Crystal & Symmetry & Case & Theory & Remark & Magnetization M [μ_B/atom] \\
\hline
Rh5NiAl4 & P4/mmm & - & r2SCAN+rVV10 & - & 0.2 \\
epsilon-FeSi & P213 & (001) surface, 8.8 Å film & r2SCAN+rVV10 & - & 0.7 \\
MnPt2Ta & I4/mmm, no. 139 & (100) slab, film thickness 7.7 Å & DFT-PBEsol & - & 0.8 \\
RhCo & C2/m & - & DFT-PBEsol & doubtful & 0.9 \\
Br6CrLiRb2 & P-3m1, no. 164 & - & r2SCAN+rVV10 & - & 0.3 \\
CrSb3S8 & R-3m & - & DFT-HSE06 & - & 0.2 \\
Mn2Hg5 & P4/mbm & (100) surface, 9.7 Å film & DFT-r2SCAN & - & 1.2 \\
I4MgV & P2/m, no. 10 & - & DFT (LDA) & - & 0.5 \\